First-principles data

With r²SCAN+rVV10//rev-vdW-DF2, we obtain for the reaction HCOOH* → HCO* + OH* on Ru(0001) precovered with 1.3 cod per nm² (1.59 nm² cell, cod: 1,5-cyclooctadiene) (remark: the same calculation in rev-vdW-DF2 missed its lab check on clean surfaces' barriers; any barrier to entering the layer is left out) a transition-state energy relative to the gas-phase reactant of -0.75 eV.
With RPBE//rev-vdW-DF2, we obtain for the reaction MoH2(EtCp)2* → MoH2(cyclo[C(CHCH3)CHCHCHCH])(EtCp)* + H* on Mo(110) precovered with 9.1 NH per nm² (1.75 nm² cell) (remark: the layer has a lower arrangement that the search missed; the layer rearranges into a higher form than its reference, and a lower one may exist) a transition-state energy relative to the gas-phase reactant of 1.67 eV and a ΔΔE_TS (covered − clean, each vs. gas phase) of 3.37 eV.